Computed values

Cs2NiP2 (Cmcm) / r2SCAN+rVV10 / net magnetization 0.00 Bohr magnetons per atom